r²SCAN gives manganese on the scandium site (MnSc) (site 2 of 2) in Sc4Ba3O9 [R-3m] (substitution level 1/12) a substitutional energy of 4.45 eV.

MS-PBEl gives a neutral N vacancy (next to 3 Hf and 3 Nb) in Hf3ZrNb2N6 [P-6m2] (48-atom cell, from the pure elements) (remark: doubtful: it includes the strain energy of another functional's geometry) an E_form of 2.72 eV.